First-principles data

rev-vdW-DF2 predicts that the band of the Si-O stretch of OH bonded to Si (mixed with the bend of OH bonded to Si; the higher in wavenumber of 2 such; one mode per cell) at the reacting site before the step O-H* + O-Ru(C5H5)* → (O)2Ru* + CpH (earlier: RuCp2 binds at O-H and loses Cp as CpH) on amorphous SiO2 with 4.1 OH/nm² (1.5 nm² per periodic cell) (remark: not checked against measurements; one small patch, and a learned potential made the glass) has an infrared intensity (per cell, field normal to the surface) of 33 km/mol.